MgO(100) (clean surface), F atom (in FN; bonded to N, and to Mg of the surface) of reacted NF3 (split into FN (on Mg and O) and 2 × F (on Mg)), coverage 0.71 per nm² by PBEsol ΔSCF on r²SCAN+rVV10 geometries (remark: its lab check passed, but had no case like this; other products may be lower; less sure, as electrons probably drifted into a level that the hole pulls down) → core-level F 1s binding energy (from the vacuum level of the adsorbate-free surface, calibrated to one measured line) 689.47 eV
fluorinated monoclinic HfO2(001), with 7.6 bridging F per nm², F atom (bonded to C; F-C 1.31 Å; one of 2 alike) of intact adsorbed hexafluoroacetylacetone (enol), coverage 0.95 per nm² by PBEsol ΔSCF on r²SCAN+rVV10 geometries (remark: its lab check passed, but had no case like this; one of several forms of this termination; the surface is metastable, as it has a lower form; at best metastable, as a reacted form is lower) → core-level F 1s binding energy (from the vacuum level of the adsorbate-free surface, calibrated to one measured line) 694.22 eV
TiN(100) (clean surface), F atom (bonded to Ti, and to Ti of the surface; one of 4 alike) of intact adsorbed TiF4, coverage 0.86 per nm² by RPBE ΔSCF on r²SCAN+rVV10 geometries (remark: its lab check passed, but had no case like this) → core-level F 1s binding energy (from the Fermi level, calibrated to one measured line) 685.12 eV
hydroxylated (0001) slab of wurtzite ZnO (bridging OH: 5.6 nm⁻²), F atom (in ClF2; bonded to Cl, and to Zn of the surface) of reacted ClF3 (split into ClF2 (on O and Zn) and F (on Zn)), coverage 0.92 per nm² by HSE06 ΔSCF on r²SCAN+rVV10 geometries (remark: its lab check passed, but had no case like this; the slab has an unscreened polarization field; the slab's own field lowers the top's lines by roughly 0.2 eV against the substrate's; other products may be lower; less sure, as electrons probably drifted into a level that the hole pulls down) → core-level F 1s binding energy (from the vacuum level of the adsorbate-free surface, calibrated to one measured line) 687.40 eV
p(2×2)-O/Ir(111) (0.25 ML, fcc hollow), F atom (bonded to Ta; F-Ta 1.85 Å; one of 2 alike) of intact adsorbed TaF5, coverage 0.98 per nm² by PBEsol ΔSCF on r²SCAN+rVV10 geometries (remark: its lab check passed, but had no case like this; a bond of the surface opens) → core-level F 1s binding energy (from the Fermi level, calibrated to one measured line) 684.31 eV
Si0.5Ge0.5(100), with OH on each dimer's Si and H on its Ge, on alternate sides of the row, F atom (in C4F6; bonded to C; F-C 1.39 Å; one of 3 alike) of reacted hexafluorobutadiene (inserted into a surface Ge-Si bond), coverage 0.82 per nm² by HSE06 ΔSCF on r²SCAN+rVV10 geometries (remark: its lab check passed, but had no case like this; one random arrangement of the alloy; other products may be lower) → core-level F 1s binding energy (from the vacuum level of the adsorbate-free surface, calibrated to one measured line) 691.25 eV
clean Co(0001) surface, F atom (in F2S; bonded to S; one of 2 alike) of reacted SF4 (split into F2S (on Co) and 2 × F (on Co)), coverage 1.19 per nm² by r²SCAN ΔSCF on r²SCAN+rVV10 geometries (remark: its lab check passed, but had no case like this; other products may be lower) → core-level F 1s binding energy (from the Fermi level, calibrated to one measured line) 684.40 eV
clean anatase TiO2(101), F atom (bonded to Xe, and to Ti of the surface) of intact adsorbed XeF2, coverage 0.86 per nm² by r²SCAN ΔSCF on r²SCAN+rVV10 geometries (remark: its lab check passed, but had no case like this; at best metastable, as a reacted form is lower; less sure, as electrons probably drifted into a level that the hole pulls down) → core-level F 1s binding energy (from the vacuum level of the adsorbate-free surface, calibrated to one measured line) 691.05 eV
Si(111), with one H on each top Si atom, F atom (in C2H2F3O2; bonded to C; one of 3 alike) of reacted CF3COOH (turned into C2H2F3O2 (with H from the slab, on Si)), coverage 0.87 per nm² by r²SCAN ΔSCF on r²SCAN+rVV10 geometries (remark: other products may be lower) → core-level F 1s binding energy (from the vacuum level of the adsorbate-free surface, calibrated to one measured line) 692.82 eV